crystal & system & theory & remark & initial-state O 1s binding-energy shift (relative to its element's mean in the defect-free film) [eV] & initial-state O 1s binding-energy shift (relative to the same atom without the defect) [eV] \\
\hline
a-InGaO (In:Ga = 3:1) & O atom (bonded to 2 In and 1 Ga; 2.92 Å from the defect) at an O vacancy holding one H (charge -1; as H on metal; the missing O was bonded to 3 In and 1 Ga; nearest metals Ga at 1.3 Å, In at 1.7 Å, In at 2.6 Å, In at 2.6 Å and In at 3.7 Å) & r2SCAN & not checked against measurements; a learned potential made the glass; metals trap two of the electrons, and in HSE06 such forms are almost never as stable as charge +1; without the cell's charged background, about 0.2 eV higher per unit of positive charge; with the core hole its sign may differ & 0.28 & -0.04 \\
amorphous indium gallium zinc oxide with an atomic ratio of In:Ga:Zn = 1:3:2 & O atom (bonded to 3 Ga; 2.70 Å from the defect) at an O vacancy holding one H (charge +1; as H on metal; the missing O was bonded to 3 Ga; nearest metals Ga at 1.7 Å, Ga at 2.0 Å, Ga at 2.2 Å, Ga at 3.5 Å and Ga at 3.5 Å) & r2SCAN & not checked against measurements; a learned potential made the glass; without the cell's charged background, about 0.2 eV higher per unit of positive charge; with the core hole its sign may differ & -0.18 & 0.07 \\
amorphous InGaZnO4 of low density (4.75 g/cm³) & O atom (bonded to 2 In and 1 Zn; 3.56 Å from the defect) at interstitial H (charge +1; as a hydroxyl; nearest metals In at 2.6 Å, In at 2.6 Å, In at 3.0 Å, Ga at 3.0 Å and Zn at 3.3 Å) & r2SCAN & not checked against measurements; a learned potential made the glass; without the cell's charged background, about 0.2 eV higher per unit of positive charge; with the core hole its sign may differ & -0.26 & 0.11 \\
amorphous In-Ga-Zn oxide (In:Ga:Zn = 3:1:1) & O atom (bonded to 3 In and 1 Zn; 3.19 Å from the defect) at an O vacancy (charge +2; the missing O was bonded to 2 In, 1 Ga and 1 Zn; nearest metals Zn at 2.1 Å, In at 2.5 Å, In at 2.5 Å, Ga at 2.7 Å and In at 3.5 Å) & r2SCAN & not checked against measurements; a learned potential made the glass; includes a lasting rearrangement of the glass; without the cell's charged background, about 0.2 eV higher per unit of positive charge; with the core hole its sign may differ & 0.17 & 0.15 \\